Calculated properties

O interstitial in amorphous In-Ga-O (In:Ga = 2:1) (at a site where it rests at charge 0 as a peroxide ion, with O bonded to Ga at 2.14 Å, In at 2.24 Å, In at 2.44 Å, and O bonded to Ga at 2.05 Å, In at 2.23 Å, In at 2.40 Å, In at 2.63 Å, Fermi level at the conduction band minimum, against ½O2) was studied in r²SCAN (remark: a learned potential made the glass; not checked against measurements, and a related check on crystals missed; one site in one model), where its E_form, charge state -2 equals -1.05 eV.

a Ga vacancy near the interface of SiO2 on GaN(1-100) (0.6 Å into the GaN from interface 2, at a site bonded to 3 N + 1 O, Fermi level at the VBM of GaN, against α-Ga) was studied in r²SCAN (remark: one site in one model; includes a wider rearrangement of the stack; not converged with the cell's size; not checked against measurements), where its E_form(q = +3) equals 3.24 eV, its E_form(q = 0) equals 5.62 eV and its E_form(q = -1) equals 8.37 eV.

nitrogen incorporated in place of oxygen in an amorphous In-Ga-O network (In-to-Ga ratio of 1 to 5) (at an O site originally bonded to Ga at 1.86 Å, Ga at 1.89 Å, In at 2.08 Å, Fermi level at the conduction band minimum, against ½N2 and ½O2) was studied in HSE06 (relaxed in HSE06) (remark: a learned potential made the glass; not checked against measurements, and a related check on crystals missed; one site in one model), where its E_form, charge state 0 equals 4.58 eV and its E_form, charge state -1 equals 3.51 eV.

a near-interface Si vacancy in HfSiO4/Si(001) (1.8 Å into the Si from interface 1, the upper (001) face of Si against HfSiO4, at a site bonded to 4 Si, Fermi level at the VBM of Si, against Si) was studied in HISS (remark: one site in one model; the defect moves or rebonds away from this site; not checked against measurements), where its E_form(q = +1) equals 2.25 eV.

Within r²SCAN, nitrogen vacancy near the Al2O3/Al0.25Ga0.75N(0001) interface (1.5 Å into the Al0.25Ga0.75N from interface 1, the Ga face, (0001), of Al0.25Ga0.75N against Al2O3, at a site bonded to 1 Al + 3 Ga, Fermi level at the VBM of Al0.25Ga0.75N, against N2 molecules) (remark: one site in one model; the defect moves or rebonds away from this site; a lower state of another sort isn't counted; not converged with the cell's size; not checked against measurements) is found to have an E_form(q = +3) of -0.99 eV.

Within r2SCAN+rVV10//rev-vdW-DF2, CH2N adsorbed on Al-terminated NiAl(100) (remark: the same calculation in rev-vdW-DF2 missed its lab check) is found to have a formation energy E_f with respect to gaseous CH4, NH3 and H2 of 0.66 eV.

H interstitial in amorphous In-Sb-O (In:Sb = 5:1) (mean over sites, Fermi level at the conduction band minimum, against ½H2) was studied in HSE06 (remark: a learned potential made the glass; not checked against measurements; some of its traps are shallow in r2SCAN, and may ionise in a larger cell), where its E_form, charge state -1 equals 0.52 eV.

Within HSE06, interstitial H near the interface of amorphous HfO2 on amorphous SiO2 (4.0 Å into the amorphous HfO2 from interface 1, bonded to 1 O at charge +2, bonded to 3 Hf at charge -1, Fermi level at the VBM of amorphous HfO2, against H2 molecules) (remark: one site in one model; its depth differs with its charge; not checked against measurements) is found to have an E_form(q = -1) of 4.72 eV.

Within r2SCAN+rVV10//rev-vdW-DF2, atomic oxygen adsorbed on molybdenum (321) with bromine preadsorbed at 6.3 atoms/nm² (1.11 nm² cell) (remark: the same calculation in rev-vdW-DF2 missed its lab check on clean surfaces) is found to have a formation energy relative to H2O(g) and H2(g) of -1.51 eV and an adsorption energy penalty vs. the clean surface (positive = weaker binding) of 0.43 eV.

Within RPBE//rev-vdW-DF2, CH3CH2O adsorbed on Ru(0001) precovered with 2.9 PF3 per nm² (1.02 nm² cell) (remark: the same calculation in rev-vdW-DF2 missed its lab check on clean surfaces) is found to have a formation energy E_f with respect to gaseous CH4, H2O and H2 of 1.95 eV and an adsorption energy penalty vs. the clean surface (positive = weaker binding) of 0.11 eV.

Mo(PF3)5 on the Mo/Si-terminated (110) surface of tetragonal MoSi2 was studied in optB88-vdW//rev-vdW-DF2 (remark: the same calculation in rev-vdW-DF2 missed its lab check), where its formation energy w.r.t. Mo(s) + HF(g) + PH3(g) + H2(g) equals -11.41 eV.

Within r2SCAN+rVV10//rev-vdW-DF2, CH3N(CH)CH2 adsorbed on RuAl(110) exposing both Al and Ru atoms (remark: the same calculation in rev-vdW-DF2 missed its lab check; the slab's lower magnetic state isn't used) is found to have a formation energy E_f with respect to gaseous CH4, NH3 and H2 of 3.18 eV.